[RPBE] (11-20) MgGeN2 surface in P3m1, slab thickness = 8.0 Å (remark: doubtful: it includes the strain energy of another functional's geometry): surface energy per unit area = 1.0 J m-2
[PBE+D3(BJ)] (110) LiCuH2 surface in I-42d, slab thickness = 6.0 Å (remark: doubtful: it includes the strain energy of another functional's geometry): surface energy per unit area = 0.9 J m-2
[vdW-DF-cx] CrS2 in I-42d, (110) surface, 9.0 Å film (remark: doubtful: it includes the strain energy of another functional's geometry): surface energy per unit area = 0.3 J m-2
[PET-OMat-S (machine-learned potential)] (10-10) Ti2CN surface in R-3m, slab thickness = 3.5 Å: surface energy per unit area = 2.6 J m-2
[PBE] TiNbSi2 in Immm, (100) surface, 3.6 Å film: surface energy per unit area = 1.9 J m-2
[PBE] (10-10) NaNbS2 surface in P63/mmc, slab thickness = 5.9 Å: surface energy per unit area = 1.1 J m-2
[WC] YInN2 in I41/amd, (001) surface, 7.0 Å film (remark: doubtful: it includes the strain energy of another functional's geometry): surface energy per unit area = 1.1 J m-2
[PBE] (100) LuOs2Si2 surface in I4/mmm, slab thickness = 8.2 Å (remark: doubtful: it includes the strain energy of another functional's geometry): surface energy per unit area = 2.4 J m-2
[PBE+D3] (010) ordered Mg0.2Cd0.4Zn0.4Te surface in Imm2, slab thickness = 6.7 Å (remark: doubtful: it includes the strain energy of another functional's geometry): surface energy per unit area = 0.5 J m-2
[PBE+D3] (11-20) LaAgO2 surface in R-3m, slab thickness = 7.6 Å (remark: doubtful: it includes the strain energy of another functional's geometry): surface energy per unit area = 1.0 J m-2
[PET-OMat-S (machine-learned potential)] NaI in Fm-3m, (110) surface, 11.3 Å film: surface energy per unit area = 0.2 J m-2
[PBE] (010) Sc3CoC4 surface in Immm, slab thickness = 6.4 Å (remark: doubtful: it includes the strain energy of another functional's geometry): surface energy per unit area = 2.2 J m-2
[PET-OMat-S+D3(BJ) (machine-learned potential)] (11-20) CuPt-ordered Ga0.5Al0.5As surface in R3m, slab thickness = 6.0 Å: surface energy per unit area = 0.9 J m-2
[vdW-DF-C09] (001) ordered Zr0.5Ti0.5Si2 surface in P2/c, slab thickness = 6.4 Å (remark: doubtful: it includes the strain energy of another functional's geometry): surface energy per unit area = 2.4 J m-2
[PET-OMat-S (machine-learned potential)] (110) PtNi3 surface in P4/mmm, slab thickness = 5.6 Å: surface energy per unit area = 2.2 J m-2
[PET-OMat-S (machine-learned potential)] (100) ordered Ge0.5Si0.5O2 surface in P-421m, slab thickness = 8.7 Å: surface energy per unit area = 0.9 J m-2
[LDA] Cu2GeSe3 in Cc, (010) surface, 17.9 Å film (remark: doubtful: it includes the strain energy of another functional's geometry): surface energy per unit area = 0.6 J m-2
[PBEsol] RhO2 in P42/mnm, (100) surface, 8.9 Å film: surface energy per unit area = 1.8 J m-2
[PBEsol] (111) LaIn3 surface in Pm-3m, slab thickness = 8.2 Å: surface energy per unit area = 0.9 J m-2
[LDA] (110) FeCoNi2 surface in Pmmm, slab thickness = 6.0 Å (remark: doubtful: it includes the strain energy of another functional's geometry): surface energy per unit area = 3.0 J m-2
[LDA] (11-20) CaAl2Si2 surface in P-3m1, slab thickness = 6.2 Å (remark: doubtful: it includes the strain energy of another functional's geometry): surface energy per unit area = 1.1 J m-2
[LDA] (110) B2 FeAl surface, slab thickness = 4.0 Å (remark: doubtful: it includes the strain energy of another functional's geometry): surface energy per unit area = 2.4 J m-2
[PBEsol] (10-10) ScNbInC surface in P63mc, slab thickness = 14.1 Å (remark: doubtful: it includes the strain energy of another functional's geometry): surface energy per unit area = 2.4 J m-2
[LDA] (010) TaW surface in Cmmm, slab thickness = 13.8 Å (remark: doubtful: it includes the strain energy of another functional's geometry): surface energy per unit area = 3.1 J m-2
[r2SCAN] FeNi2 in P2/m, (001) surface, 12.1 Å film (remark: doubtful: it includes the strain energy of another functional's geometry): surface energy per unit area = 2.3 J m-2
[PBEsol+U] (001) α-NaVO3 surface in C2/c, slab thickness = 8.3 Å (remark: doubtful: it includes the strain energy of another functional's geometry): surface energy per unit area = 0.5 J m-2
[vdW-DF2] cuprostibite (Cu2Sb), (100) surface, slab thickness = 9.9 Å (remark: doubtful: it includes the strain energy of another functional's geometry): surface energy per unit area = 0.6 J m-2
[PBE] (010) In2AuSb3 surface in Imm2, slab thickness = 7.0 Å (remark: doubtful: it includes the strain energy of another functional's geometry): surface energy per unit area = 0.4 J m-2
[PBE] (111) TeS3 surface in Im-3m, slab thickness = 8.0 Å: surface energy per unit area = 0.0 J m-2
[PBE+D3] (100) GaB2As3 surface in Imm2, slab thickness = 3.6 Å (remark: doubtful: it includes the strain energy of another functional's geometry): surface energy per unit area = 0.9 J m-2
[PBE] (110) chalcopyrite In0.5Ga0.5P surface, slab thickness = 8.0 Å (remark: doubtful: it includes the strain energy of another functional's geometry): surface energy per unit area = 0.6 J m-2
[PBE] (11-20) MoPH surface in P-6m2, slab thickness = 6.1 Å: surface energy per unit area = 1.4 J m-2